C3 Ti2 V1 in P-3m1, #164, double counting: fixed, bands: r2scan, kelvin: 600 by r²SCAN+DMFT at 600 K with a fixed double counting, paramagnetic => gap in the paramagnetic DMFT spectral function 0.0 eV, DMFT mass enhancement 1/Z 1.14, Sommerfeld parameter γ per f.u. in dynamical mean-field theory (DMFT) 5.6 mJ/(mol K²), largest long-lived local moment along one axis in paramagnetic DMFT 0.13 μB, largest instantaneous local magnetic moment along one axis from DMFT 1.70 μB